Calculations on PbGeF₆ [R3̄] with r2SCAN yield a bulk modulus of 56 GPa. Calculations on Cu₂TiO₄ [I4₁/a] with r2SCAN+U yield a bulk modulus of 205 GPa. With r2SCAN+rVV10, we obtain for YAl₃(BO₃)₃(OH)₃ [Cc] a bulk modulus of 171 GPa. With r2SCAN+rVV10, we obtain for Li₅Ir₄H [P6₃/mmc] a bulk modulus of 145 GPa.